{"formula": "Mo3Cr", "sg": "P4/nmm", "case": "(111) surface", "xc": "r²SCAN", "surface energy γ [J/m^2]": 3.00}